Simulation summary

ThTa2O7 (space group C2/m), at 300 K
functional: r2SCAN meta-GGA
κ<sub>L</sub> along a: 1.9 W/(m·K)
lattice contribution to the b-axis thermal conductivity: 4.6 W/(m·K)
κ<sub>L</sub> along c: 2.4 W/(m·K)